Simulation summary

harmonic transition-state theory on r2SCAN+rVV10//rev-vdW-DF2 predicts that *RuF5 → *RuF4 + *F on NH*-precovered Ru(0001), 7.9 NH* nm⁻² (1.02 nm² of surface per periodic cell) (remark: the same calculation in rev-vdW-DF2 missed its lab check on clean surfaces' barriers; the layer rearranges into a higher form than its reference, and a lower one may exist; may be too fast, as any rise to the separated fragments isn't counted) has a log10 of the forward rate coefficient in s⁻¹ at 200 °C of 6.9, a log10 of the forward rate coefficient in s⁻¹ at 300 °C of 8.1, a log10 of the forward rate coefficient in s⁻¹ at 400 °C of 9.0 and a log₁₀ of the reaction probability per gas-surface collision at 300 °C, without blocking by the layer of 0.0.
harmonic transition-state theory on rev-vdW-DF2 predicts that *HCOOH → *COOH + *H on N(CH3)2*-precovered Mo(110), 2.7 N(CH3)2* nm⁻² (1.12 nm² of surface per periodic cell) (remark: this method missed its lab check on clean surfaces' barriers) has a log10 of the forward rate coefficient in s⁻¹ at 200 °C of 11.2, a log10 of the forward rate coefficient in s⁻¹ at 300 °C of 11.6, a log10 of the forward rate coefficient in s⁻¹ at 400 °C of 11.9 and a log10 k_b (s⁻¹ per site, unit coverages) at 300 °C of 4.1.
harmonic transition-state theory on r2SCAN+rVV10//rev-vdW-DF2 gives the reaction Ir(cod)(Cp)* → Ir(Cp)* + cod* on Ir(111) precovered with 5.6 NH per nm² (1.61 nm² cell, cod: 1,5-cyclooctadiene) (remark: the same calculation in rev-vdW-DF2 missed its lab check on clean surfaces' barriers; the layer has a lower arrangement that the search missed; the search may have missed a lower arrangement of the layer; DFT didn't follow the whole path; may be too fast, as any rise to the separated fragments isn't counted) a log10 of the forward rate coefficient in s⁻¹ at 200 °C of -10.6, a log10 of the forward rate coefficient in s⁻¹ at 300 °C of -6.3, a log10 of the forward rate coefficient in s⁻¹ at 400 °C of -3.3 and a log₁₀ of the reaction probability per gas-surface collision at 300 °C, without blocking by the layer of -13.5.
harmonic transition-state theory on RPBE//rev-vdW-DF2 gives the reaction Rh(hfac)(CO)2* → Rh(hfac)(CO)* + CO* on Rh(100) (hfac: hexafluoroacetylacetonate) a log10 of the forward rate coefficient in s⁻¹ at 200 °C of 10.9, a log10 of the forward rate coefficient in s⁻¹ at 300 °C of 11.3, a log10 of the forward rate coefficient in s⁻¹ at 400 °C of 11.5, a log10 k_b (s⁻¹ per site, unit coverages) at 300 °C of 8.7 and a log10 of the probability of reaction per surface impingement from the gas at 300 °C of 0.0.